When La₂Pd₃ZnSn₄ intermetallic in P4̄m2, #115 is calculated with r2SCAN, the states at the Fermi level per eV per atom of its element (La 5d) is 0.58, the states at the Fermi level per eV per atom of its element (La 4f) is 0.10, the states at the Fermi level per eV per atom of its element (Pd 4d) is 0.20, the states at the Fermi level per eV per atom of its element (Zn 3d) is 0.009, the states at the Fermi level per eV per atom of its element (Sn 5s) is 0.045 and the states at the Fermi level per eV per atom of its element (Sn 5p) is 0.34. We ran r2SCAN on Ta3VMn4 in P4/mmm and found that its unscreened plasma energy of free electrons is 4.13 eV, its least unscreened plasma energy over polarisations is 2.81 eV, its lowest plasmon is 21.14 eV, its sunlight absorbed by an opaque piece is 43 %, its daylight through a 10 nm film is 15 % and its width of hyperbolic range is 0.00 eV. When the hafnium iron silicide HfFeSi in Pnma, #62 is calculated with r2SCAN, the mean Bader charge (Hf) is 1.50 e, the mean Bader charge (Fe) is -0.21 e and the mean Bader charge (Si) is -1.30 e. We ran r2SCAN on Na₂Sn₂Ge₂O₇ in P3̄, #147 and found that its elastic constant (C11) is 116 GPa, its elastic constant (C12) is 42.7 GPa, its elastic constant (C13) is 17.6 GPa, its elastic constant (C33) is 89.0 GPa, its elastic constant (C44) is 19.2 GPa and its elastic constant (C14) is -2.5 GPa. We ran r2SCAN on BaSr₂Cu₂ intermetallic in P4/mbm, #127 and found that its plasma frequency is 2.08 eV, its rms Fermi velocity is 3.25 ×10⁵ m/s, its resistivity times mean free path is 40.6 ×10⁻¹⁶ Ω m², its lowest plasma frequency is 1.88 eV, its highest plasma frequency is 2.44 eV and its resistivity times mean free path along best axis is 30.0 ×10⁻¹⁶ Ω m². When Zr7Ir3 in P63mc is calculated with r2SCAN, the states at the Fermi level is 0.85 per eV per atom. When V₆PtAl₅ intermetallic in Immm, #71 is calculated with r2SCAN, the mean Bader basin volume (V) is 13.1 Å³, the mean Bader basin volume (Pt) is 27.1 Å³ and the mean Bader basin volume (Al) is 13.6 Å³. When Ti₆GeC₃ in P2₁/m, #11 is calculated with r2SCAN, the permittivity at 633 nm (ε1) is 2.2 and the permittivity at 633 nm (ε2) is 16. When the cesium lanthanum cerium sulfide Cs₃La₃CeS₈ in R3̄m, #166 is calculated with r²SCAN+rVV10, the quadrupole coupling size (La) is 41.9 MHz, the highest NQR line (La) is 8.96 MHz, the field gradient Vzz (Ce) is 8.36 ×10²¹ V/m² and the field gradient's asymmetry (Ce) is 0.00. We ran r2SCAN on Cu₆TiGeSe₈ in F4̄3m, #216 and found that its volume is 21.3 Å³/atom. When La₂OCl₃ in C2/m, #12 is calculated with r²SCAN+rVV10, the electrons per atom (filled shells, La 5d) is 1.4, the band centre from the valence band top (filled shells, La 5d) is -4.43 eV, the electrons per atom (filled shells, La 4f) is 0.2, the band centre from the valence band top (filled shells, La 4f) is -3.73 eV, the electrons per atom (filled shells, O 2p) is 4.7 and the band centre from the valence band top (filled shells, O 2p) is -4.92 eV. We ran r2SCAN on HfNb2In in Imm2 and found that its resistivity times mean free path along worst axis is 17.6 ×10⁻¹⁶ Ω m². When Ag₆ZnIn intermetallic in R3̄, #148 is calculated with r2SCAN, the resistivity times mean free path along worst axis is 11.5 ×10⁻¹⁶ Ω m². When Sc₂MnFe₂ intermetallic in Pmmn, #59 is calculated with r2SCAN, the states at the Fermi level per eV per atom of its element (Sc 3d) is 0.45, the states at the Fermi level per eV per atom of its element (Mn 3d) is 0.43 and the states at the Fermi level per eV per atom of its element (Fe 3d) is 0.80. We ran r²SCAN+rVV10 on W₂MoSe₂S₄ in P3m1, #156 and found that its hole mass (in the ab plane) is 0.63 m_e and its hole mass (along c) is 4.1 m_e. We ran r2SCAN on GaV4Te4Se4 in F-43m and found that its nearest neighbours (V–Se) is 2.45 Å and its nearest neighbours (Ga–Te) is 2.56 Å. We ran r2SCAN on MgRhGa₄ intermetallic in Pmma, #51 and found that its field gradient Vzz (Mg) is -1.75 ×10²¹ V/m², its field gradient's asymmetry (Mg) is 0.47, its quadrupole coupling size (Mg) is 8.41 MHz, its highest NQR line (Mg) is 2.43 MHz, its field gradient Vzz (Rh) is -1.21 ×10²¹ V/m² and its field gradient's asymmetry (Rh) is 0.31. We ran r2SCAN on Zr₃Ni₃Bi₄ intermetallic in I4̄3d, #220 and found that its distance to the next valence band is 0.00 eV. When the yttrium platinum boride YPt₃B in P4mm, #99 is calculated with r2SCAN, the theoretical band gap with spin-orbit coupling is 0.00 eV. We ran r2SCAN on LaAg₃ intermetallic in Pmmn, #59 and found that its theoretical band gap is 0.00 eV. When Sc₂Mn₃ intermetallic in Cmce, #64 is calculated with r2SCAN, the resistivity times mean free path along worst axis is 37.1 ×10⁻¹⁶ Ω m². When Ca5AgZn2 in I4/mcm is calculated with r2SCAN, the reflectance (450 nm) is 77 %, the reflectance (550 nm) is 74 %, the reflectance (633 nm) is 74 % and the reflectance (650 nm) is 74 %. We ran r2SCAN on LaAuZn intermetallic in Pnma, #62 and found that its shear modulus is 21.0 GPa, its Young's modulus is 57.0 GPa, its Poisson ratio is 0.36, its density is 9.75 g/cm³, its hydrostatic bulk modulus is 61.1 GPa and its universal anisotropy index is 0.69. When the gallium tin oxide Ga₄SnO₇ in Pmn2₁, #31 is calculated with r2SCAN, the bulk over shear modulus is 1.68, the longitudinal sound speed is 3.99 km/s, the transverse sound speed is 2.30 km/s, the mean sound speed is 2.56 km/s, the Debye temperature is 311 K and the minimum lattice thermal conductivity is 0.80 W/(m K). When Fe3Ge2O8 in P21/c is calculated with r²SCAN+U, the other spins edge below the valence band top is 1.06 eV and the other spins edge above the conduction band bottom is 0.09 eV. When the gadolinium rhenium boride Gd₂Re₃B₆ in C2/c, #15 is calculated with r2SCAN, the log moment slope with log volume is 0.04 and the hydrostatic bulk modulus is 230 GPa. We ran r²SCAN with spin–orbit coupling on Rb2K2OI2 in I4/mmm and found that its valence spin splitting is 0.00 meV, its valence spin splitting coefficient α is 0.00 eV Å, its conduction spin splitting is 0.00 meV and its conduction spin splitting coefficient α is 0.00 eV Å. When TiPd3Sn in Cmcm is calculated with r2SCAN, the electrons per atom (filled shells, Ti 3d) is 2.7, the band centre from the Fermi level (filled shells, Ti 3d) is -2.17 eV, the electrons per atom (filled shells, Pd 4d) is 9.3, the band centre from the Fermi level (filled shells, Pd 4d) is -3.42 eV, the electrons per atom (filled shells, Sn 5s) is 1.3 and the band centre from the Fermi level (filled shells, Sn 5s) is -8.43 eV. When TlCu6S4 in I4/mmm is calculated with r2SCAN, the density is 6.46 g/cm³. We ran r2SCAN on InGa₄Al intermetallic in C2/m, #12 and found that its interband ε2 (0.5 eV) is 137, its interband ε2 (0.75 eV) is 89, its interband ε2 (1 eV) is 55, its interband ε2 (1.25 eV) is 38, its interband ε2 (1.5 eV) is 34 and its interband ε2 (2 eV) is 26. When Pd5PtIn2 in Pbam is calculated with r2SCAN, the reflectance (450 nm) is 60 %, the reflectance (550 nm) is 67 %, the reflectance (633 nm) is 68 % and the reflectance (650 nm) is 67 %. When SrPdTe in P63/mmc is calculated with r²SCAN+rVV10, the hole mass (in the ab plane) is 0.12 m_e and the hole mass (along c) is 0.96 m_e.